KCuO2 (Pmmm) by r2SCAN+rVV10 → magnetization M 0.00 Bohr magnetons per atom